Calculated properties

transition-state theory on rev-vdW-DF2 on r²SCAN+rVV10 geometries gives one CO molecule interacting with a free-standing graphene sheet with a naphthalene-shaped ten-atom vacancy whose 8 edge atoms are each bonded to one H atom (remark: not checked against measurements; rough, by a factor of ten or more; no tunnelling) a log10 of the rate of crossing the barrier through the sheet in s⁻¹ (per opening, from the gas at 1 bar, 25 °C) of 2.4 and a log10 of the rate of crossing the barrier through the sheet in s⁻¹ (per opening, from the gas at 1 bar, 400 °C) of 4.5.

transition-state theory on r²SCAN+rVV10 predicts that one Br atom on free-standing monolayer h-BN with a divacancy (remark: not checked against measurements; bonds of the sheet break open; only between two bound sites, not for getting free; leaving the opening costs more; rough, by a factor of ten or more; no tunnelling) has a log10 of the rate of crossing the barrier through the sheet in s⁻¹ (from where it lands, 25 °C) of -2.0, a log10 of the prefactor for crossing the barrier through the sheet in s⁻¹ (from where it lands, 25 °C) of 12.2, a log10 of the rate of crossing the barrier through the sheet in s⁻¹ (from where it lands, 400 °C) of 5.9 and a log10 of the prefactor for crossing the barrier through the sheet in s⁻¹ (from where it lands, 400 °C) of 12.2.